First-principles data

NiVAsO6 in P-31c / r2SCAN+U / elastic constant (C11): 353 GPa / elastic constant (C12): 171 GPa / elastic constant (C13): 81.5 GPa / elastic constant (C33): 211 GPa / elastic constant (C44): 64.7 GPa / elastic constant (C15): 4.6 GPa
Gd2MgCrO6 in P-1 / r2SCAN+U / volume: 11 Å³/atom
PbSn(PO4)2 in P21/c / r2SCAN / electron mass (at 11° from a): 0.95 m_e / electron mass (at 11° from the normal to the ab plane): 1.9 m_e / electron mass (along b): 5.0 m_e
NaAgZnCl4 in Imma / r2SCAN / formation energy: -1.4 eV/atom
Ca2LaAg2Al7 in R-3m / r2SCAN / states at the Fermi level per eV per atom of its element (Ca 3d): 0.43 / states at the Fermi level per eV per atom of its element (La 5d): 0.70 / states at the Fermi level per eV per atom of its element (La 4f): 0.086 / states at the Fermi level per eV per atom of its element (Ag 4d): 0.048 / states at the Fermi level per eV per atom of its element (Al 3p): 0.30
TiRhPdAu in Pmmm / r2SCAN / field gradient Vzz (Pd): -6.38 ×10²¹ V/m² / field gradient's asymmetry (Pd): 0.63 / quadrupole coupling size (Pd): 102 MHz / highest NQR line (Pd): 28.7 MHz
BiZnIn2O6 in R3 / HSE06 / sizes of the largest moments within atomic spheres (O): 0.17 μB / sizes of the largest moments within atomic spheres (Bi): 0.11 μB
chalcopyrite CdSiSb2 / r2SCAN+rVV10 shifted to the HSE06 gap / refractive index at 589 nm (across c): 4.98 / refractive index at 589 nm (along c): 4.16
KNaPa2O6 in R3 / r2SCAN / nearest neighbours (Pa–O): 2.17 Å / nearest neighbours (Na–O): 2.54 Å / nearest neighbours (K–O): 2.68 Å
Sr2NH in R-3m / r2SCAN / shear modulus: 31.4 GPa / Young's modulus: 76.1 GPa / Poisson ratio: 0.21 / density: 3.99 g/cm³ / hydrostatic bulk modulus: 42.1 GPa / universal anisotropy index: 0.42
BaMgGa3 in Cmcm / r2SCAN / states at the Fermi level per eV per atom of its element (Ba 5d): 0.49 / states at the Fermi level per eV per atom of its element (Ga 4s): 0.021 / states at the Fermi level per eV per atom of its element (Ga 4p): 0.51
Nd4Cu(TeO3)5Cl3 in C2 / r2SCAN / electrons per atom (filled shells, Nd 5d): 1.1 / band centre from the valence band top (filled shells, Nd 5d): -5.20 eV / electrons per atom (filled shells, Cu 3d): 9.8 / band centre from the valence band top (filled shells, Cu 3d): -0.55 eV / electrons per atom (filled shells, Te 5s): 1.3 / band centre from the valence band top (filled shells, Te 5s): -10.09 eV
C12H12CuN4O4 in C2/c / r2SCAN+rVV10 / effective density of valence states at 300 K: 2.7e+20 per cm³ / distance to the next valence band of its spin: 0.06 eV / distance to the valence top of the other spin: 0.12 eV
Al3BC3 in P63/mmc / r2SCAN / nearest neighbours (B–C): 1.44 Å / nearest neighbours (Al–C): 1.97 Å
SrAg2ZnF6 in P21/c / r2SCAN / electron density of states mass: 0.49 m_e / effective density of conduction states at 300 K: 8.7e+18 per cm³ / distance to the next conduction band: 2.11 eV / hole mass: 9.7 m_e / hole density of states mass: 9.5 m_e / effective density of valence states at 300 K: 7.4e+20 per cm³
C7H6Cl2N4 in P21/c / r2SCAN+rVV10 / volume: 11 Å³/atom